Simulation summary

## cubic Y2O3 (Ia-3), interstitial H, net spin 1 μB at charge 0 and 0 μB at charge -1, in a metastable form at charge 0
DD-r2SCAN results
remark: one charge is never the lowest (negative U); the host also self-traps holes; such barriers missed their lab check, and real ones can be far lower
activation barrier for capture of a hole at charge -1, Marcus model: 0.16 eV

## F-43m InAs containing 5.6×10²⁰ cm⁻³ of Hf_In defects (3.12% of In sites), periodic array of neutral dopants, at the undoped r2SCAN+rVV10 lattice, no spin-orbit coupling
TASK on r2SCAN geometries results
remark: not checked against measurements; one dopant per cell can't show mixed charge states; dopant states pin the Fermi level, so the carrier count is an estimate
number of free electrons per dopant atom: 0.26

## α-cristobalite SiO2(101) with 4.9 single silanols per nm², etch step (*CH2)SiF3 + H2O(g) → *CH3 + SiF3(OH)(g) (H2O breaking the last Si-C back bond), 1.63 nm² cell
rev-vdW-DF2//r2SCAN+rVV10 results
remark: not checked against measurements
energy of adsorption before reaction (negative = favourable): -0.56 eV
reaction energy from separated reactants to separated products: -0.61 eV
energy of the separated products relative to the separated reactants for the best site found: -0.68 eV
E(adsorbed products) − E(separated reactants): -1.25 eV
desorption energy E_des of the volatile product: 0.64 eV

## thermal ALD of IrSi on Si-terminated IrSi(011) (axes b < a < c) from Ir(EtCp)(cod), then SiH3Cl, doses: 10 Pa for 2 s then 100 Pa for 10 s, with 5 s purges, cod: 1,5-cyclooctadiene
a mean-field microkinetic model on optB88-vdW//rev-vdW-DF2 (worse than guessing on published processes) results
remark: this model missed its lab check; growth from the precursor alone may be false; the model has no sink for the precursor's carbon, so any that stays limits growth; some by-products' volatility is assumed; no growth of IrSi, with solid SiC favoured; that may be false, as this functional puts deposition too far uphill
net Ir GPC at 400 °C: 0.00 atoms/nm²
net Si GPC at 400 °C: 0.00 atoms/nm²

## W(501) surface (Im-3m, No. 229), unreconstructed, vicinal to (100)
r2SCAN+rVV10 on rescaled PBEsol geometries results
remark: not checked against measurements
work function Φ: 4.11 eV
observed: W (bcc, Im-3m): work function = 4.53 eV

## MgF2(110), reaction Mg(dmae)* + F* + Hdmae(g) → Mg(dmae)2* + HF(g) (dmae = 2-dimethylaminoethoxide) at a top Mg atom (originally bonded to 5 F), 1.58 nm² cell
HSE06-D3(BJ)//r2SCAN+rVV10 results
remark: not checked against measurements; a state may be metastable
energy change on ligand uptake: 0.12 eV

## one Se atom on free-standing graphene with a six-atom hole (one ring) whose 6 rim atoms each carry one H
rev-vdW-DF2 on r2SCAN+rVV10 geometries results
remark: r2SCAN+rVV10 missed the one such barrier measured; partly strain, at r2SCAN+rVV10's lattice constant
ETS for permeation (relative to the free atom): -0.09 eV

## zircon-type HfSiO4, N-Si pair (N(O)–Si(Hf)), charge -2, spin 1/2, about C1 symmetry, nucleus: Hf with 7 O at 2.12 to 2.29 Å and 1 N at 2.15 Å, 3.05 Å from the atom with the most spin
r2SCAN on HSE06 geometries results
∫(ρ↑ − ρ↓) dV over the atom's Voronoi cell: 0.003 electrons

## (Zn, Zr)-codoped w-AlN with Zn on 16.7% and Zr on 16.7% of cation sites, (0001) film at 0% biaxial strain, one quasi-random Al32Zn8Zr8N48 cell, lowest unconstrained path found for polarization reversal in 48 formula units
DFT (PBEsol) results
remark: not checked against measurements
polarisation switching barrier: 68.9 meV per formula unit

## monoclinic ZrO2, Cd substitutional on Zr, net spin 0 μB at charge 0 and 1 μB at charge -1
HISS results
remark: a lower electronic state was found; one charge is never the lowest (negative U); one vibration describes it poorly; from an extrapolated curve; such values missed their lab check
electron–phonon coupling strength (Huang–Rhys factor) in charge state -1, from the geometry of charge state 0: 140

## SiClI2(ads) on the mixed Ni–Si termination of NiSi(010) (unit cell edges b < a < c)
r2SCAN+rVV10//rev-vdW-DF2 results
remark: the same calculation in rev-vdW-DF2 missed its lab check
E_f (vs. HCl(g), SiH4(g), HI(g), H2(g)): -3.95 eV

## near-interface trivalent silicon (two Si back bonds, one O back bond), Al2O3 on Si(001), 0.6 Å into the Si from interface 2, the lower (001) face of Si against Al2O3, total charge 0, reaction: Si• + NH3 → Si-NH2 + H
r2SCAN + harmonic transition-state theory results
remark: one path at one site in one model; the bonds that change differ from those named; the released atom ends up bonded, not free; only H's modes are counted; no tunnelling; not checked against measurements
KIE (kH/kD) of the reverse reaction at 125 °C: 2.0
KIE (kH/kD) of the reverse reaction at 400 °C: 1.6

## elementary step HCOOH* → HCO* + OH* on the Rh(111) surface precovered by acetylacetonate (1.3 per nm²), 1.57 nm² cell, acac: acetylacetonate
RPBE//rev-vdW-DF2 results
remark: the barrier may be too high, as the path starts above the reactants' lowest state
reaction barrier measured from the adsorbed reactant: 0.71 eV
reverse Ea relative to isolated adsorbed products: 0.54 eV

## rutile SnO2 (P4_2/mnm, No. 136), Os substitutional on Sn, charge +3, spin 1/2, about D2h symmetry, nucleus: Sn with 6 O at 2.03 to 2.18 Å, 3.24 Å from the atom with the most spin, mean of 2 alike
HSE06 hybrid DFT results
remark: the isotropic part lacks core polarization
¹¹⁹Sn isotropic hyperfine parameter: -479 MHz
anisotropic ¹¹⁹Sn hyperfine coupling constant b (A∥ = a + 2b): -26.0 MHz

## otherwise clean InAs(001) with the β2(2×4) reconstruction, reaction Cl* + H* → HCl(g) (recombinative desorption) at a threefold atom at the trench's edge and the dimer atom that it bears (In-Cl and As-H), 2.96 nm² cell
r2SCAN+rVV10 results
remark: not checked against measurements
reaction energy ΔEr to the isolated products: 1.29 eV
pre-desorption reaction energy (to adsorbed products): 0.96 eV
desorption energy E_des (gaseous product): 0.33 eV

## ZnTe (F-43m, No. 216), migration of the O interstitial, path: the lowest for long-range travel, charge -2
HSE06 hybrid DFT results
remark: not checked against measurements
ΔP_min, lowest principal value of the transition-state elastic dipole tensor less the orientational average of the ground-state one (P > 0 for expansion): -10.4 eV
ΔP2 (ΔP1 ≤ ΔP2 ≤ ΔP3), principal values of the saddle-point elastic dipole minus the orientation-averaged ground-state dipole, positive = expansive: -6.6 eV
ΔP_max, largest principal elastic dipole of the transition state after subtracting the orientation-averaged ground-state dipole (positive for dilatation of the crystal): 4.9 eV

## In-Ga-O in the amorphous phase (In:Ga at. ratio 2:1), Ga atom (bonded to 4 O; to 5 O without the defect; 2.18 Å from the defect) at an O vacancy (charge 0; the missing O was bonded to 2 In and 1 Ga; nearest metals In at 1.9 Å, In at 2.1 Å, Ga at 2.2 Å, In at 3.6 Å and In at 3.6 Å)
HSE06 on r2SCAN geometries results
remark: such values missed their lab check; a learned potential made the glass; it may ionize in a larger cell
⁷¹Ga QCC (C_Q): 22.1 MHz

## wurtzite ZnO with Na on 25% of the cation sites and In on 25% of the cation sites, stress-free, one quasi-random Zn24Na12In12O48 cell, uniform polarization reversal through the layered hexagonal structure
HSE06 on r2SCAN+rVV10 geometries results
remark: the band's highest image may be no saddle
calculated energy gap (at the transition state): 1.48 eV

## Ga-Zn-O in the amorphous phase (Ga:Zn at. ratio 5:1), Ga atom (bonded to 5 O at 1.88 to 1.98 Å), defect-free, quenched sample 3
r2SCAN meta-GGA results
remark: such values missed their lab check; a learned potential made the glass
⁷¹Ga QCC (C_Q): 24.6 MHz
electric field gradient asymmetry parameter: 0.51

## a single Pt adatom at an A step (with a square microfacet) of Ni(111)
transition-state theory on RPBE results
remark: the same calculation in r2SCAN+rVV10 missed its lab check on barriers; only a scale, as the barrier is under 3 kT
single-path rate of terrace migration by hopping at 100 °C: 1.1e+11 s⁻¹
single-path rate of terrace migration by hopping at 250 °C: 2.3e+11 s⁻¹
single-path rate of terrace migration by hopping at 400 °C: 3.5e+11 s⁻¹

## short-circuited Mo(110)/HfO2(001)/Mo(110) capacitor with a polar Pca2_1 film, 8 cation planes thick, bcc Mo strained to fit the film, abrupt single-domain model, polarization counted from cubic fluorite, with 1/2 H added for each outermost cation at its top interface, polarized away from the top interface, planes counted from the interface that the polarization points away from
r2SCAN+rVV10 results
remark: not checked against measurements
mean QTAIM charge of the cations in cation plane 7: 2.65 e
mean QTAIM charge of the cations in cation plane 8: 2.29 e

## PtAl2 (Fm-3m, No. 225), free-standing [100] nanowire (d = 0.82 nm), 18 atoms per repeat, as Al12Pt6
r2SCAN meta-GGA results
remark: this method missed its lab check on elements' work functions
WF: 4.30 eV

## aqueous cleavage of the Si-O bond of SiF-O at a corner of the cage Si4O6, whose other corners bear H (a cluster model of SiO2) by water (helped by H3PO4), 3 further explicit waters, etchant at 1 mol/L, associative path
r2SCAN-D4/SMD//B3LYP-D4 results
remark: this method missed its lab check
overall free-energy barrier ΔG‡ (25 °C, largest climb from the reactants or any earlier minimum): 31.7 kJ mol⁻¹
log10 of the Eyring rate constant per bond (s⁻¹) at 25 °C and 1 M etchant: 7.2

## clean θ-TaN(0001) slab terminated in Ta, ordered monolayer of the phosphonic acid C10H6F17O3P (R-PO(OH)2 → RPO3H* + ½ H2, R = 1H,1H,2H,2H-perfluorodecyl), 3.84 molecules per nm², 2 per cell
optB88-vdW on rev-vdW-DF2 geometries results
remark: this kind of calculation missed its lab check; such changes were mostly too negative; noisy by about 0.05 eV; a head's P has sunk onto the metal, so it's no plain phosphonate; a packing that reacted further is lower, so the layer may not last; a proton has passed between the heads, so the equation gives their average form
ΔWF upon coating: -0.16 eV